Calculated properties

With DFT-PBEsol, we obtain for Cs2CuSbF6 (P4/mmm) (at 5 GPa) a change in volume of -14.18 %.
Calculations on tetragonal ZrGeO<sub>4</sub> (P-4m2) (at 3 GPa) with DFT-PBEsol yield a change in volume of -1.721 %.
Calculations on trigonal ordered Cd<sub>0.25</sub>Hg<sub>0.25</sub>Zn<sub>0.5</sub>S (P3m1) (at 6 GPa) with DFT-PBE yield a change in volume of -8.243 %.
Calculations on PdNi6Cu2Sn3 (P-3m1) (at 3 GPa) with DFT-PBEsol yield a change in volume of -1.623 %.
Calculations on Si5C4Ge (R3m) (at 2.5 GPa) with DFT-PBEsol (remark: doubtful: the cell's symmetry or starting geometry may have kept it from a lower structure) yield a change in volume of 1.501 %.
Calculations on WPb2 (P6222) (at 0.5 GPa) with DFT-PBE yield a change in volume of -0.552 %.
Calculations on hexagonal WAsBr (P-6m2) (at 3 GPa) with PBE+D3(BJ) yield a change in volume of -4.273 %.
Calculations on tetragonal KInHf<sub>2</sub>O<sub>6</sub> (P4/mmm) (at 7.5 GPa) with DFT-r2SCAN yield a change in volume of -3.960 %.
With DFT-PBEsol, we obtain for NiAs-type SnCu (at 3 GPa) a change in volume of -3.034 %.
Calculations on tetragonal PbSnSTe (P4/mmm) (at 3 GPa) with DFT-r2SCAN yield a change in volume of -5.397 %.
Calculations on γ-TiCu (at 12 GPa) with DFT-PBEsol yield a change in volume of -6.848 %.
Calculations on rhombohedral HfVCSi (R3m) (at 20 GPa) with DFT-PBEsol yield a change in volume of -8.847 %.